Simulation summary

Formula; Symmetry; Case; Functional; Result
Ni2Cu5Sn6Bi2; P-3m1, trigonal; -; DFT-r2SCAN; "density 8.89 g/cc; E_coh per atom 3.54 eV/atom; density of states at the Fermi level 0.34 per eV per atom"
ScNi3; Pmc21; (012) surface; DFT-r2SCAN; surface energy per unit area 2.00 J/m²
Ni20GaSn2B6; Fm-3m; interstitial N; DFT-r2SCAN; "single-atom nitrogen binding energy in the host -1.66 eV; volume occupied by a single inserted N atom 9.7 Å³; change in the cell's net magnetic moment due to a single nitrogen interstitial 0.00 μB"
Ga2WN4; I-4, tetragonal; -; r²SCAN+rVV10; mean atomic volume 13.3 Å³/atom
CrBO3; R-3c; -; r²SCAN+U; bulk modulus B0 214 GPa
Cs2Au; P-3m1; -; r²SCAN+rVV10; mean atomic volume 64.9 Å³/atom
Nb8C4Cl7; P3m1, trigonal; -; r²SCAN+rVV10; mean atomic volume 17.3 Å³/atom
Y2Bi12HfOsO24; R-3, rhombohedral; -; DFT-r2SCAN; "shear modulus 28 GPa; E 72 GPa"
TaNb3Fe4Ru4Al4; P-43m, cubic; temperature: 300; scattering in proportion to the density of states in r²SCAN with spin-orbit coupling; S (undoped, T = 300 K, τ⁻¹ ∝ DOS) -276 μV K⁻¹
Ti9Si12Se2S; F222, orthorhombic; -; DFT-r2SCAN; "Wulff-averaged surface energy 0.59 J/m²; surface area fraction of the dominant form on the equilibrium crystal shape 73 %; degree of flatness of the equilibrium particle shape 5.55; elongation ratio of the Wulff shape 1.02; Wulff shape sphericity Ψ 0.59; energy of formation for a particle 5 nanometres in size -0.645 eV/atom"
LaYAl4; F-43m, cubic; -; DFT-r2SCAN; mean atomic volume 21.4 Å³/atom
Ni3Ga2Ge; P-6m2, hexagonal; -; DFT-r2SCAN; calculated VBM–CBM gap 0.00 eV
Fe3Co4Ga; Im-3m; -; DFT-r2SCAN; E_f -0.22 eV/atom
Lu2I2Cl; C2/m; -; optB86b-vdW; mean atomic volume 32.4 Å³/atom
BaGeSiO5; Pna2_1, orthorhombic; -; DFT-HSE06; "calculated direct gap Eg^dir 5.85 eV; density 4.13 g/cc; formation energy with respect to competing phases 21 meV per atom"
MgCuZn; Imma; (013) surface; DFT-r2SCAN; electron work function 4.12 eV
orthorhombic PdS2; Pbca; -; DFT-r2SCAN; magnetic moment per atom 0.00 μ_B/atom
GdSc22CrTe12S24; Pmm2, orthorhombic; -; r²SCAN+rVV10; "shear modulus 34 GPa; E 84 GPa"
Zr9Sn3C8; R-3m; compare: mixture; LDA against the same mixture relaxed again; energy above the competing phase assemblage in the local-density approximation 79 meV per atom
ZrCuSb; F-43m, cubic; -; DFT-r2SCAN; mean atomic volume 20.1 Å³/atom
ZrNb6Al5(10-11) surface; P6/mmm, hexagonal; -; DFT-r2SCAN; surface energy per unit area 2.12 J/m²
NbGaGe; Cmcm; -; BEEF-vdW; mean atomic volume 16.7 Å³/atom
Ba17Ti14O44(O2); Immm, orthorhombic; -; r²SCAN+U+rVV10; calculated VBM–CBM gap 1.74 eV
KAg2VO4; I-42d; -; r²SCAN+rVV10; E_f -1.62 eV/atom
Hf6TiN8; Fm-3m; (100) surface; RPBE; adsorption energy of atomic hydrogen at the GGA-RPBE level -0.06 eV
CdGe11Se12; Pmc2_1, orthorhombic; -; r²SCAN+rVV10; "density 5.38 g/cc; formation energy with respect to competing phases 31 meV per atom; E_coh per atom 3.52 eV/atom"
TaAu2; P4/nmm; -; DFT-r2SCAN; "density 18.10 g/cc; formation energy with respect to competing phases -2 meV per atom; E_coh per atom 5.03 eV/atom; density of states at the Fermi level 0.35 per eV per atom"
Ti2Bi2N; P-3m1, trigonal; -; DFT-r2SCAN; bulk modulus B0 53 GPa
RhPdAuIn2(0 0 1) surface; P2/m, monoclinic; -; r²SCAN+rVV10; surface energy per unit area 1.18 J/m²
In8Ga7MoF32; P-1, triclinic; -; DFT-r2SCAN; "density 4.89 g/cc; formation energy with respect to competing phases 31 meV per atom; E_coh per atom 4.05 eV/atom"
SiS2 (silicon(IV) sulfide); Fdd2, orthorhombic; -; DFT-HSE06; calculated direct gap Eg^dir 4.25 eV
Zn2VO4F; Pmn2_1, orthorhombic; -; r²SCAN+rVV10; "density 3.26 g/cc; formation energy with respect to competing phases 165 meV per atom; E_coh per atom 4.68 eV/atom"